Computed values

Compound & Space group & System & Functional & Result & lab value \\
\hline
YAlN2 & R3m, no. 160 & - & GW (G0W0 from PBEsol) & computed lowest direct band-gap energy E_dir 3.322 eV & - \\
Hf3ZrN2 & Amm2, no. 38 & at 5 GPa & r2SCAN & a 3.232 Å; b-axis lattice constant 7.449 Å; c 7.533 Å; density 11.99 g/cm^3; mean nearest-neighbour distance 2.210 Å; d_min(Zr–first shell) 2.244 Å & - \\
Mg3PAs & Cmme, no. 67 & -2.4% uniaxial strain along [001] & PBEsol & strain-induced change in total energy 3.550 meV/atom; uniaxial stress (tension positive) -2.099 GPa & - \\
LaTiO3 & P3m1, no. 156 & on the lattice of LaLuO3 & PBEsol & total magnetic moment per atom 0.2 μB/atom & unstrained LaTiO3 (phase not stated): saturation moment per atom = 0.0014 μB (polycrystal, 4.2 K, weak ferromagnet, approximate value) \\